First-principles data

ordered CoGe0.25Si0.75 in R3 was studied in TPSS (remark: doubtful: it includes the strain energy of another functional's geometry), where its formation energy from the elements equals -0.56 eV per atom.
Within DFT (PBEsol), cubic PbBaO3 is found to have a density of states N(E) averaged over approximately EF ± 0.2 eV of 0.353 states/eV per atom.